Relaxed structures from a DFT study of these cases:
- the reaction Cr(HCOO)2* + HCOOH(g) → Cr(HCOO)3* + H* (on O) at a top Cr atom (originally bonded to 5 O) on bare Cr2O3(01-12)
- the reaction Cr(HCOO)3* + 3 H* (on O) → Cr vacancy holding 3 H + Cr(HCOO)3(g) at a top Cr atom (originally bonded to 5 O) on bare Cr2O3(01-12)
- the reaction Cr* + 3 HCOOH(g) → Cr vacancy holding 3 H + Cr(HCOO)3(g) at a top Cr atom (originally bonded to 5 O) on bare Cr2O3(01-12)
- the etch reaction 1/2 Cr2O3(s) + 3 HCOOH(g) → Cr(HCOO)3(g) + 1.5 H2O(g) of bulk Cr2O3 (R-3c)
- a top Cr atom (originally bonded to 5 O) carrying 2 HCOO (the surface has 2 H on its O atoms) on bare Cr2O3(01-12)
- a top Cr atom (originally bonded to 5 O) carrying 3 HCOO (the surface has 3 H on its O atoms) on bare Cr2O3(01-12)

They can include metastable forms and reference structures, such as a clean host or a free molecule. Learned potentials proposed many of the starting structures, and made any amorphous part.

A slab (3 C, 60 Cr, 6 H and 96 O atoms), relaxed in r2SCAN+rVV10 with the first 40 atoms held:
165
Lattice="11.2224 0 0 0.7753 11.764 0 0 0 30" pbc="T T F"
O 6.699 0.381 6.001
O 8.781 2.297 6
O 2.366 2.734 6.001
O 4.447 4.649 6.001
O 9.254 5.087 6.001
O 11.336 7.002 6
O 4.92 7.439 6.001
O 7.002 9.354 6
O 11.809 9.793 6
O 2.668 11.708 6
Cr 8.528 0.431 6.454
Cr 0.94 1.505 6.454
Cr 4.194 2.784 6.455
Cr 7.828 3.858 6.454
Cr 11.083 5.137 6.454
Cr 3.494 6.21 6.454
Cr 6.749 7.489 6.454
Cr 10.383 8.564 6.454
Cr 2.415 9.842 6.454
Cr 6.048 10.916 6.454
O 10.481 0.625 7.013
O 4.371 0.895 7.015
O 6.147 2.977 7.014
O 11.26 3.249 7.014
O 1.813 5.33 7.013
O 6.926 5.601 7.015
O 8.702 7.683 7.013
O 2.592 7.954 7.014
O 4.368 10.035 7.013
O 9.481 10.307 7.014
Cr 6.224 1.165 7.738
Cr 9.699 2.325 7.737
Cr 1.89 3.519 7.738
Cr 5.364 4.678 7.737
Cr 8.779 5.871 7.738
Cr 1.031 7.031 7.737
Cr 4.445 8.223 7.737
Cr 7.92 9.383 7.737
Cr 11.334 10.577 7.737
Cr 3.585 11.736 7.737
O 8.145 1.101 8.208
O 1.711 1.55 8.208
O 3.81 3.456 8.206
O 8.599 3.901 8.205
O 10.7 5.804 8.204
O 4.266 6.255 8.208
O 6.366 8.161 8.207
O 11.155 8.611 8.204
O 2.032 10.516 8.203
O 6.819 10.96 8.208
O 5.563 1.512 9.578
O 10.353 1.958 9.574
O 1.232 3.862 9.581
O 6.013 4.31 9.576
O 8.112 6.217 9.571
O 1.692 6.649 9.551
O 3.786 8.569 9.577
O 8.573 9.016 9.574
O 10.666 10.927 9.573
O 4.24 11.378 9.577
Cr 8.827 0.728 10.007
Cr 1.029 1.919 10.013
Cr 4.479 3.079 10.003
Cr 7.915 4.266 9.999
Cr 11.384 5.429 10.004
Cr 3.572 6.614 10.004
Cr 7.041 7.782 10.001
Cr 10.476 8.972 10.001
Cr 2.709 10.138 9.993
Cr 6.137 11.318 9.999
O 1.128 0.085 10.695
O 2.9 2.167 10.703
O 8.015 2.44 10.695
O 9.788 4.518 10.687
O 3.678 4.788 10.702
O 5.457 6.868 10.695
O 10.556 7.136 10.653
O 1.123 9.232 10.679
O 6.242 9.496 10.699
O 8.013 11.579 10.697
Cr 2.98 0.35 11.394
Cr 6.435 1.53 11.372
Cr 9.903 2.694 11.381
Cr 2.088 3.877 11.418
Cr 5.545 5.042 11.382
Cr 8.994 6.231 11.376
Cr 1.19 7.399 11.375
Cr 4.658 8.57 11.387
Cr 8.127 9.746 11.376
Cr 11.541 10.93 11.387
O 4.899 0.303 11.809
O 9.69 0.74 11.818
O 0.566 2.643 11.825
O 5.343 3.081 11.806
O 7.45 4.999 11.801
O 1.012 5.448 11.817
O 3.112 7.368 11.813
O 7.911 7.796 11.807
O 10.023 9.688 11.82
O 3.58 10.148 11.788
O 0.517 7.746 13.084
O 2.315 0.697 13.219
O 7.095 1.146 13.204
O 9.22 3.056 13.177
O 2.752 3.471 13.215
O 4.833 5.403 13.18
O 9.666 5.862 13.18
O 5.323 8.19 13.205
O 7.433 10.119 13.179
O 0.982 10.584 13.186
Cr 4.629 3.415 13.625
Cr 8.133 4.632 13.602
Cr 3.689 6.984 13.622
Cr 7.226 8.138 13.621
Cr 10.784 9.272 13.621
Cr 2.889 10.508 13.568
Cr 6.32 11.699 13.574
Cr 9.038 1.091 13.651
Cr 1.236 2.288 13.697
Cr 0.44 5.9 13.679
O 6.548 3.708 14.289
O 2.272 5.947 14.251
O 7.284 6.325 14.325
O 9.128 8.405 14.34
O 4.791 10.756 14.261
O 10.858 1.368 14.39
O 4.761 1.591 14.368
O 0.437 4.011 14.413
O 3.046 8.73 14.413
O 9.861 11.025 14.356
Cr 6.709 1.914 14.906
Cr 10 3.12 14.933
Cr 5.654 5.361 14.897
Cr 9.183 6.507 14.901
Cr 4.945 8.971 14.95
Cr 8.271 10.057 14.894
Cr 3.134 0.671 15.033
Cr 11.7 11.267 15.036
Cr 2.371 4.223 15.068
O 8.507 1.912 15.369
O 2.133 2.231 15.413
O 4.267 4.175 15.389
O 8.986 4.666 15.374
O 6.811 8.922 15.393
O 11.65 9.327 15.412
O 2.386 11.093 15.387
O 11.002 6.614 15.453
O 4.674 6.977 15.459
H 11.286 7.552 15.501
O 7.261 11.698 15.456
H 3.894 6.878 16.064
Cr 2.175 9.252 16.1
H 6.557 11.546 16.105
O 2.362 7.31 16.74
O 1.905 5.108 16.848
O 4.231 9.597 16.787
O 3.876 0.059 16.886
O 11.365 11.631 16.96
C 1.697 6.3 17.152
C 4.434 10.706 17.398
O 1.522 10.043 17.812
H 0.906 6.499 17.888
C 11.924 11.002 17.892
H 4.419 10.645 18.495
H 11.667 11.324 18.912

A slab (3 C, 60 Cr, 6 H and 96 O atoms), relaxed in r2SCAN+rVV10 with the first 40 atoms held:
165
Lattice="11.2224 0 0 0.7753 11.764 0 0 0 30" pbc="T T F"
O 6.699 0.381 6.001
O 8.781 2.297 6
O 2.366 2.734 6.001
O 4.447 4.649 6.001
O 9.254 5.087 6.001
O 11.336 7.002 6
O 4.92 7.439 6.001
O 7.002 9.354 6
O 11.809 9.793 6
O 2.668 11.708 6
Cr 8.528 0.431 6.454
Cr 0.94 1.505 6.454
Cr 4.194 2.784 6.455
Cr 7.828 3.858 6.454
Cr 11.083 5.137 6.454
Cr 3.494 6.21 6.454
Cr 6.749 7.489 6.454
Cr 10.383 8.564 6.454
Cr 2.415 9.842 6.454
Cr 6.048 10.916 6.454
O 10.481 0.625 7.013
O 4.371 0.895 7.015
O 6.147 2.977 7.014
O 11.26 3.249 7.014
O 1.813 5.33 7.013
O 6.926 5.601 7.015
O 8.702 7.683 7.013
O 2.592 7.954 7.014
O 4.368 10.035 7.013
O 9.481 10.307 7.014
Cr 6.224 1.165 7.738
Cr 9.699 2.325 7.737
Cr 1.89 3.519 7.738
Cr 5.364 4.678 7.737
Cr 8.779 5.871 7.738
Cr 1.031 7.031 7.737
Cr 4.445 8.223 7.737
Cr 7.92 9.383 7.737
Cr 11.334 10.577 7.737
Cr 3.585 11.736 7.737
O 8.146 1.102 8.207
O 1.711 1.55 8.208
O 3.81 3.458 8.206
O 8.6 3.903 8.207
O 10.7 5.805 8.202
O 4.263 6.255 8.211
O 6.365 8.159 8.206
O 11.156 8.61 8.204
O 2.031 10.515 8.204
O 6.82 10.959 8.206
O 5.56 1.515 9.568
O 10.357 1.957 9.573
O 1.233 3.862 9.582
O 6.019 4.316 9.579
O 8.119 6.215 9.579
O 1.692 6.656 9.56
O 3.785 8.569 9.582
O 8.577 9.013 9.567
O 10.673 10.924 9.578
O 4.237 11.376 9.576
Cr 8.827 0.727 10.004
Cr 1.029 1.914 10.01
Cr 4.489 3.083 10.001
Cr 7.92 4.267 10.006
Cr 11.376 5.431 9.988
Cr 3.577 6.616 10.011
Cr 7.045 7.78 9.999
Cr 10.475 8.969 9.997
Cr 2.711 10.14 9.995
Cr 6.134 11.324 10
O 1.127 0.083 10.699
O 2.905 2.167 10.697
O 8.022 2.439 10.693
O 9.797 4.518 10.694
O 3.682 4.791 10.706
O 5.458 6.87 10.7
O 10.562 7.134 10.659
O 1.124 9.23 10.687
O 6.239 9.493 10.693
O 8.014 11.578 10.687
Cr 2.991 0.35 11.396
Cr 6.432 1.529 11.369
Cr 9.904 2.69 11.381
Cr 2.105 3.857 11.406
Cr 5.553 5.045 11.392
Cr 8.999 6.226 11.398
Cr 1.192 7.409 11.381
Cr 4.661 8.571 11.394
Cr 8.116 9.748 11.369
Cr 11.545 10.929 11.395
O 4.898 0.303 11.799
O 9.694 0.737 11.812
O 0.574 2.643 11.825
O 5.35 3.087 11.8
O 7.461 4.994 11.816
O 1.015 5.442 11.792
O 3.111 7.368 11.834
O 7.913 7.796 11.797
O 10.02 9.689 11.816
O 3.581 10.147 11.79
O 11.717 7.717 13.109
O 2.316 0.7 13.212
O 7.105 1.161 13.169
O 9.232 3.06 13.179
O 2.764 3.471 13.212
O 4.844 5.417 13.192
O 9.673 5.878 13.221
O 5.31 8.186 13.213
O 7.424 10.118 13.155
O 0.968 10.561 13.213
Cr 9.021 1.092 13.642
Cr 4.661 3.408 13.628
Cr 8.156 4.636 13.629
Cr 0.449 5.827 13.56
Cr 7.235 8.16 13.614
Cr 10.727 9.252 13.582
Cr 2.893 10.511 13.569
Cr 6.335 11.7 13.617
Cr 1.247 2.283 13.69
Cr 3.692 6.991 13.653
O 6.565 3.698 14.316
O 2.221 5.962 14.252
O 7.312 6.329 14.311
O 9.109 8.431 14.307
O 4.767 10.76 14.268
O 9.876 11.018 14.343
O 10.867 1.361 14.372
O 4.752 1.601 14.367
O 0.442 4.031 14.42
O 3.038 8.742 14.453
Cr 6.709 1.812 14.929
Cr 9.987 3.116 14.941
Cr 5.686 5.338 14.903
Cr 8.209 10.157 14.902
Cr 3.142 0.679 15.043
Cr 9.128 6.587 14.986
Cr 4.969 8.983 14.955
Cr 11.686 11.315 15.024
Cr 2.39 4.199 15.057
O 8.537 1.887 15.365
O 2.128 2.243 15.412
O 4.281 4.165 15.377
O 9.021 4.685 15.409
O 6.809 8.927 15.369
O 2.363 11.123 15.374
O 7.248 11.709 15.363
O 4.708 6.976 15.468
O 11.638 9.267 15.473
H 11.027 8.794 16.08
H 4.074 6.885 16.209
Cr 2.282 9.339 16.162
H 0.734 6.594 16.316
O 9.953 7.24 16.52
C 1.763 6.434 16.663
O 2.196 5.269 16.82
O 4.231 9.661 16.784
O 3.812 0.142 16.877
O 2.441 7.481 16.929
O 11.375 11.695 16.948
H 10.074 6.604 17.233
C 4.665 10.762 17.328
O 1.572 10.159 17.828
C 0.752 11.119 17.891
H 5.152 10.626 18.302
H 11.751 11.488 18.902

A slab (3 C, 60 Cr, 6 H and 96 O atoms), relaxed in r2SCAN+rVV10 with the first 40 atoms held:
165
Lattice="11.2224 0 0 0.7753 11.764 0 0 0 30" pbc="T T F"
O 6.699 0.381 6.001
O 8.781 2.297 6
O 2.366 2.734 6.001
O 4.447 4.649 6.001
O 9.254 5.087 6.001
O 11.336 7.002 6
O 4.92 7.439 6.001
O 7.002 9.354 6
O 11.809 9.793 6
O 2.668 11.708 6
Cr 8.528 0.431 6.454
Cr 0.94 1.505 6.454
Cr 4.194 2.784 6.455
Cr 7.828 3.858 6.454
Cr 11.083 5.137 6.454
Cr 3.494 6.21 6.454
Cr 6.749 7.489 6.454
Cr 10.383 8.564 6.454
Cr 2.415 9.842 6.454
Cr 6.048 10.916 6.454
O 10.481 0.625 7.013
O 4.371 0.895 7.015
O 6.147 2.977 7.014
O 11.26 3.249 7.014
O 1.813 5.33 7.013
O 6.926 5.601 7.015
O 8.702 7.683 7.013
O 2.592 7.954 7.014
O 4.368 10.035 7.013
O 9.481 10.307 7.014
Cr 6.224 1.165 7.738
Cr 9.699 2.325 7.737
Cr 1.89 3.519 7.738
Cr 5.364 4.678 7.737
Cr 8.779 5.871 7.738
Cr 1.031 7.031 7.737
Cr 4.445 8.223 7.737
Cr 7.92 9.383 7.737
Cr 11.334 10.577 7.737
Cr 3.585 11.736 7.737
O 8.145 1.102 8.207
O 1.71 1.551 8.21
O 3.809 3.457 8.206
O 8.599 3.901 8.205
O 10.701 5.803 8.205
O 4.264 6.255 8.209
O 6.366 8.16 8.207
O 11.156 8.611 8.204
O 2.031 10.516 8.204
O 6.82 10.96 8.206
O 5.556 1.516 9.57
O 10.355 1.957 9.573
O 1.233 3.864 9.585
O 6.013 4.311 9.578
O 8.112 6.215 9.572
O 1.692 6.652 9.556
O 3.786 8.572 9.578
O 8.577 9.014 9.569
O 10.671 10.925 9.578
O 4.236 11.38 9.577
Cr 8.825 0.727 10.003
Cr 1.03 1.92 10.016
Cr 4.479 3.082 10.004
Cr 7.915 4.262 9.998
Cr 11.384 5.43 10.005
Cr 3.575 6.617 10.007
Cr 7.044 7.782 10
Cr 10.477 8.969 9.996
Cr 2.71 10.141 9.995
Cr 6.133 11.325 9.999
O 1.126 0.085 10.699
O 2.899 2.173 10.706
O 8.016 2.437 10.691
O 9.789 4.516 10.686
O 3.675 4.792 10.705
O 5.458 6.87 10.696
O 10.556 7.135 10.654
O 1.124 9.232 10.684
O 6.242 9.495 10.692
O 8.011 11.579 10.688
Cr 2.989 0.356 11.396
Cr 6.425 1.53 11.369
Cr 9.9 2.691 11.377
Cr 2.088 3.881 11.42
Cr 5.542 5.044 11.385
Cr 8.992 6.226 11.376
Cr 1.192 7.4 11.377
Cr 4.663 8.574 11.387
Cr 8.117 9.749 11.368
Cr 11.545 10.932 11.391
O 4.896 0.302 11.801
O 9.69 0.737 11.811
O 0.565 2.648 11.829
O 5.339 3.087 11.809
O 7.449 4.992 11.802
O 1.011 5.453 11.825
O 3.114 7.372 11.821
O 7.92 7.797 11.805
O 10.018 9.692 11.818
O 3.583 10.151 11.788
O 11.72 7.746 13.085
O 2.317 0.708 13.217
O 7.102 1.155 13.17
O 9.211 3.047 13.174
O 2.75 3.484 13.225
O 4.836 5.407 13.183
O 9.666 5.844 13.178
O 5.335 8.193 13.197
O 7.435 10.111 13.163
O 0.971 10.576 13.211
Cr 9.017 1.082 13.639
Cr 4.64 3.41 13.636
Cr 8.112 4.608 13.607
Cr 3.701 6.989 13.629
Cr 7.248 8.152 13.627
Cr 10.739 9.261 13.578
Cr 2.9 10.519 13.562
Cr 6.335 11.695 13.616
Cr 1.243 2.297 13.698
Cr 0.435 5.904 13.672
O 6.542 3.687 14.319
O 2.266 5.968 14.262
O 7.281 6.322 14.308
O 4.771 10.761 14.268
O 10.864 1.358 14.374
O 4.749 1.599 14.37
O 0.43 4.022 14.435
O 9.145 8.406 14.376
O 3.061 8.748 14.432
O 9.88 11.015 14.352
Cr 6.704 1.803 14.929
Cr 9.976 3.099 14.93
Cr 5.668 5.343 14.895
Cr 9.153 6.5 14.876
Cr 4.985 8.974 14.938
Cr 8.215 10.157 14.907
Cr 3.14 0.686 15.044
Cr 11.694 11.316 15.024
Cr 2.376 4.238 15.064
O 8.531 1.872 15.367
O 2.127 2.246 15.417
O 4.26 4.185 15.397
O 8.974 4.655 15.388
O 4.71 6.981 15.446
O 6.822 8.919 15.385
O 11.688 9.27 15.439
O 2.368 11.109 15.381
O 7.248 11.701 15.366
O 10.97 6.542 15.516
H 11.135 8.694 15.985
H 11.087 5.745 16.052
H 3.953 6.898 16.076
Cr 2.319 9.323 16.139
O 2.491 7.376 16.806
O 4.246 9.645 16.782
O 3.821 0.128 16.876
O 1.894 5.2 16.865
O 11.393 11.659 16.965
C 1.799 6.394 17.22
C 4.702 10.745 17.311
O 1.575 10.094 17.821
C 0.762 11.06 17.896
H 1.055 6.62 18.003
H 5.241 10.6 18.256
H 11.759 11.411 18.914

A molecule (3 C, 1 Cr, 3 H and 6 O atoms, net moment 3 μB), relaxed in r2SCAN+rVV10:
13
pbc="F F F"
Cr 0 0 0
O -1.672 -1.068 -0.279
C -1.892 -0.36 -1.306
O -1.062 0.548 -1.609
H -2.783 -0.529 -1.92
O 0.951 -1.1 1.377
C 1.472 -1.752 0.424
O 1.176 -1.432 -0.765
H 2.165 -2.576 0.624
O 1.287 1.527 0.167
C 0.42 2.112 0.882
O -0.68 1.525 1.107
H 0.618 3.105 1.299
